Calculated properties

According to r2SCAN+rVV10, a 6-atom In cluster on bare Si(100), with buckled dimers (p(2×2)) (lowest heaped or upright form) has a closest In···In contact within the cluster of 2.92 Å, a shortest distance to a surface Si atom of 2.61 Å, a cluster net charge from Bader analysis of 1.42 e, a Σm_Hirshfeld over the cluster atoms (spin only) of 0.0 μ_B and a cluster–substrate binding energy excluding the relaxation of the detached cluster (positive = bound) of 9.50 eV.
According to DFT (PBEsol), the clean distorted cubic TaN(100) surface with an adsorbed In_4 cluster (lowest heaped or upright form) (remark: the heaped form may be barely stable, or a saddle; a soft, vacancy-free slab, unlike the real crystal) has a closest In···In contact within the cluster of 2.81 Å, a shortest distance to a surface N atom of 2.44 Å, a cluster net charge from Bader analysis of 0.14 e, a Σm_Hirshfeld over the cluster atoms (spin only) of 0.0 μ_B and a cluster–substrate binding energy excluding the relaxation of the detached cluster (positive = bound) of 5.09 eV.
According to r2SCAN+rVV10, indium cluster (n = 6) on a monolayer MoTe$_2$ support (lowest heaped or upright form) has a closest In···In contact within the cluster of 2.88 Å, a shortest distance to a surface Te atom of 3.34 Å, a cluster net charge from Bader analysis of 0.39 e, a Σm_Hirshfeld over the cluster atoms (spin only) of 0.0 μ_B and a cluster–substrate binding energy excluding the relaxation of the detached cluster (positive = bound) of 1.59 eV.